Calculated properties

Task: estimate the DFT-r2SCAN result for an AgCo3Cu3(11-20) slab (#160) (5.1 Å thick film).
Answer: work function Φ 4.37 eV

Task: estimate the DFT-PBEsol result for a Co5FePd(11-20) slab (#160) (5.1 Å thick film).
Answer: work function Φ 4.47 eV

Task: estimate the DFT-PBEsol result for a (010)-oriented slab of Cr2V3W3 (film thickness ca. 8 Å, Miller indices {110} referred to the underlying tetragonal lattice).
Answer: work function Φ 4.84 eV

Q: What does DFT-HSE06 give for an AlF6In2(010) slab (#12) (14.5 Å thick film) (remark: doubtful)?
A: The work function Φ is 5.63 eV.

Task: estimate the DFT-PBEsol result for the (001) surface of Y2Al3Si2 (C2/m) (6.4 Å film).
Answer: work function Φ 3.64 eV

Q: What does rev-vdW-DF2 give for an AuTiZn2(110) slab (#216) (4.4 Å thick film)?
A: The work function Φ is 4.65 eV.

Task: estimate the DFT-PBEsol result for the (10-11) surface of Cu2HfP2 (P-3m1) (8.6 Å film).
Answer: work function Φ 5.26 eV

Q: What does DFT-PBEsol give for a LuO2Sc(11-20) slab (#166) (8.6 Å thick film)?
A: The work function Φ is 2.66 eV.

Q: What does DFT (LDA) give for a NSiZr3(100) slab (#63) (3.4 Å thick film)?
A: The work function Φ is 3.39 eV.

Task: estimate the DFT-r2SCAN result for an InNp2Rh2(100) slab (#127) (3.7 Å thick film).
Answer: work function Φ 2.80 eV

Q: What does DFT-HSE06 give for an Au6MgPd(100) slab (#139) (8.0 Å thick film)?
A: The work function Φ is 4.58 eV.

Task: estimate the DFT-r2SCAN result for a GaSb(100) slab (#119) (5.5 Å thick film).
Answer: work function Φ 4.54 eV
Experiment gives GaSb (F-43m) a work function of 4 eV (single crystal, (100) face, p-type).

Q: What does DFT-PBEsol give for an AuNi2Sb2Sn2(0001) slab (#166) (8.8 Å thick film)?
A: The work function Φ is 4.52 eV.

Q: What does HSE03 give for a free-standing 2D crystal of Ag2Br6Tc (#148) (1 monolayer)?
A: The work function Φ is 6.39 eV.

Q: What does r2SCAN+D3(BJ)-ATM give for a C2NbSi(100) slab (#31) (7.9 Å thick film)?
A: The work function Φ is 4.18 eV.

Q: What does DFT (LDA) give for a L12 Tl3Y(111) slab (8.1 Å thick film)?
A: The work function Φ is 4.09 eV.